r2SCAN meta-GGA run on AsAuCa (P6_3mc) (remark: doubtful; without LO-TO splitting) finished: highest phonon wavenumber at q = 0 (without LO–TO splitting) = 208 1/cm